Simulation summary

With r2SCAN+rVV10, we obtain for the system of one H$_{2}$ molecule and an unsupported graphene layer with a naphthalene-like C10 unit cut out and each of the 8 rim atoms functionalized with one H a ZPE correction to the energy of the transition state for passing through, relative to the free gas of 0.072 eV.
Calculations on one He atom on free-standing monolayer 1H-MoS2 with O in place of one S of the upper face with r2SCAN+rVV10 yield a ZPE correction to the energy of the transition state for passing through, relative to the free gas of 0.099 eV.